Calculated properties

optB88-vdW//rev-vdW-DF2 predicts that the CCCH2CH2C(O)O + O → CCCH2CHC(O)O + OH reaction with all species adsorbed on Ir(100) (remark: not checked against measurements) has a reaction energy relative to isolated adsorbed species, without coadsorbate interactions of 0.08 eV.